We ran r2SCAN on a carbon interstitial in Ho3Ni6Ge2 (Im-3m) (remark: 4f moments left out) and found that its E_bind (single C interstitial) is 0.43 eV, its V(host + one C atom) − V(host) is -0.5 Å³ and its net cell magnetic moment change ΔM for one added C atom is 0.00 μB.
We ran r2SCAN on a carbon interstitial in Pd30Zn4As (C2/m) and found that its E_bind (single C interstitial) is -0.45 eV, its V(host + one C atom) − V(host) is 10.9 Å³ and its net cell magnetic moment change ΔM for one added C atom is -3.57 μB.
We ran r2SCAN on a carbon interstitial in La7Pt20B8 (I4/mmm) and found that its E_bind (single C interstitial) is 0.88 eV, its V(host + one C atom) − V(host) is 5.9 Å³ and its net cell magnetic moment change ΔM for one added C atom is 0.00 μB.
We ran r2SCAN on a carbon interstitial in Ni5Ga2Al (Cmmm) and found that its E_bind (single C interstitial) is -1.57 eV, its V(host + one C atom) − V(host) is 8.7 Å³ and its net cell magnetic moment change ΔM for one added C atom is 0.00 μB.
When a carbon interstitial in Ni3Ge2 (P-6m2) is calculated with r2SCAN, the E_bind (single C interstitial) is -2.48 eV, the V(host + one C atom) − V(host) is 11.0 Å³ and the net cell magnetic moment change ΔM for one added C atom is 0.00 μB.
We ran r2SCAN on interstitial C in Zr6Pd16In7 (Fm-3m) and found that its E_bind (single C interstitial) is 1.51 eV, its V(host + one C atom) − V(host) is -1.3 Å³ and its net cell magnetic moment change ΔM for one added C atom is 0.00 μB.
When interstitial C in La9Pt26B10 (I4/mmm) is calculated with r2SCAN, the E_bind (single C interstitial) is 0.91 eV, the V(host + one C atom) − V(host) is 6.3 Å³ and the net cell magnetic moment change ΔM for one added C atom is 0.00 μB.
When interstitial C in D022 TaPd3 (I4/mmm) is calculated with r2SCAN, the E_bind (single C interstitial) is -1.28 eV, the V(host + one C atom) − V(host) is 9.0 Å³ and the net cell magnetic moment change ΔM for one added C atom is 0.00 μB.